Simulation summary

## AgNa₂AsS₄ (space group Pmn2₁, #31)
revTPSS results
remark: doubtful: it includes the strain energy of another functional's geometry
energy of mixing from Ag3AsS4 and Na3AsS4 in the Pmn21 structure: 7.211 meV/atom